Computed values

| compound | space group | system | method | remark | result |
|---|---|---|---|---|---|
| Mg<sub>2</sub>Ga<sub>3</sub>AlO<sub>8</sub> | No. 12 | - | DFT-HSE06 | - | calculated width of the largest electronic gap close to E<sub>F</sub> 4.913 eV; calculated occupied-unoccupied gap 4.913 eV |
| HfRuNiSi<sub>2</sub> (1 0 0) | No. 119 | thickness t = 5.7 Å | DFT-PBEsol | - | N(E) within ~0.2 eV of E<sub>F</sub> 0.772 states/eV per atom |
| SrMg2PtGa | I4mm | - | r²SCAN+SOC | - | N(E) within ~0.2 eV of E<sub>F</sub> 0.502 states/eV per atom |
| KTlCu2Cl4 | I222 | - | DFT-r2SCAN | - | calculated minimum direct band gap 3.101 eV |
| Pd<sub>5</sub>Ni (1 0 1) | No. 123 | thickness t = 7.9 Å | MEAM (force field) | - | surface energy 1.67 J m-2 |
| Rb<sub>2</sub>CaSn<sub>2</sub>Se<sub>4</sub> (0 1 0) | No. 12 | thickness t = 8.3 Å | DFT-HSE06 | - | calculated minimum direct band gap 1.761 eV |
| SnSi<sub>2</sub>Ge<sub>3</sub> (1 1 0) | No. 12 | H-passivated thin film, t = 7.9 Å | DFT (LDA) | - | ionization potential 4.38 eV |
| Li<sub>2</sub>BaCaP<sub>2</sub> | No. 164 | - | DFT-PBEsol | - | θ<sub>D</sub> from the mean sound velocity 390.1 K |
| Ge<sub>2</sub>SnF<sub>8</sub> | No. 12 | S incorporated on the F sublattice (S<sub>F</sub>) (site 3 of 3), site fraction 1/24 | r²SCAN+rVV10 | - | lattice parameter a 9.337 Å; lattice parameter b 7.112 Å; cell parameter along the c axis 5.155 Å; average bond length at the dopant site (2 nearest neighbors) 2.351 Å; ΔV<sub>atom</sub>/V<sub>atom</sub> 0.191 % |
| CaCuBi (10-10) | No. 186 | thickness t = 4.0 Å | DFT-HSE06 | - | ionization potential 3.80 eV |
| W<sub>2</sub>Mo<sub>2</sub>STe<sub>7</sub> | No. 156 | neutral Te vacancy defect (Vac<sub>Te</sub>) (site 6 of 7), 36-atom supercell, elemental reference states | PET-OMat-S (machine-learned potential) | doubtful: it includes the strain energy of another functional's geometry | E<sub>form</sub> 2.01 eV |
| dimagnesium tricarbide (0 1 0) | No. 12 | thickness t = 9.3 Å | HSE03 | - | ionization potential 4.50 eV |
| SrCaNi<sub>4</sub>Sn<sub>2</sub> | No. 187 | - | DFT-HSE06 | - | N(E) within ~0.4 eV of E<sub>F</sub> 0.470 states/eV per atom |
| Pd8Sn | I4/mmm | - | SevenNet-l3i5 (machine-learned potential) | - | shear modulus (VRH average) 42.37 GPa; Young's modulus E in the Hill approximation 116.6 GPa; second-order elastic constant C<sub>11</sub> 232.2 GPa; second-order elastic constant C<sub>12</sub> 101.0 GPa; second-order elastic constant C<sub>13</sub> 140.4 GPa; second-order elastic constant C<sub>33</sub> 186.9 GPa |
| LaIr<sub>2</sub>B<sub>2</sub>N | No. 139 | S incorporated on the N sublattice (S<sub>N</sub>), site fraction 1/5 | DFT-r2SCAN | - | lattice parameter a 3.916 Å; cell parameter along the c axis 10.38 Å; average bond length at the dopant site (2 nearest neighbors) 2.108 Å; ΔV<sub>atom</sub>/V<sub>atom</sub> 3.660 % |
| ScCd<sub>3</sub>InO<sub>6</sub> | No. 160 | Na incorporated on the Cd sublattice (Na<sub>Cd</sub>) (site 2 of 3), site fraction 1/12 | r²SCAN+rVV10 | doubtful: the moment doesn't fit the electron count, so bands are partly filled on this k-mesh | net spin magnetization integrated over the cell 0.778 Bohr magnetons; maximum local spin moment 0.184 Bohr magnetons |
| NaAg<sub>2</sub>Cl<sub>3</sub> (1 0 0) | No. 139 | thickness t = 3.9 Å | DFT-HSE06 | - | conduction band minimum below the vacuum level 3.15 eV |
| CoPt4Ni4 | I4/mmm | (100) surface, 4.0 Å film | HISS | - | net magnetization 0.98 Bohr magnetons per atom |
| Ca<sub>4</sub>IrZn (0 0 1) | No. 15 | thickness t = 5.5 Å | GAM | - | calculated E<sub>gap</sub> 0.00 eV |
| orthorhombic BeSiN2 | Pna21 | (010) surface, 11.5 Å film | DFT-PBEsol | - | surface energy 2.59 J m-2 |
| MnCr2S4 | P-1 | neutral S vacancy (4-fold site), 28-atom cell, from the pure elements | MACE-MPA-0 (machine-learned potential) | doubtful | E<sub>form</sub> 2.45 eV |
| Pt<sub>2</sub>Ga<sub>2</sub>Al | No. 164 | Si incorporated on the Ga sublattice (Si<sub>Ga</sub>), site fraction 1/18 | r²SCAN+SOC | - | N(E) within ~0.4 eV of E<sub>F</sub> 0.180 states/eV per atom |
| Mn3Se4Te2 | P3m1 | S substituting for Se (site 3 of 4), 1 in 16 | rVV10 | - | N(E) within ~0.4 eV of E<sub>F</sub> 0.625 states/eV per atom; spin polarisation of the electronic states near the Fermi level -7.84 %; net spin magnetization integrated over the cell 35.16 Bohr magnetons; maximum local spin moment 3.106 Bohr magnetons |
| In<sub>4</sub>N<sub>3</sub>P | No. 156 | neutral P vacancy defect (Vac<sub>P</sub>), periodic cell with 32 atoms | DFT-r2SCAN | - | N(E) within ~0.4 eV of E<sub>F</sub> 0.102 states/eV per atom |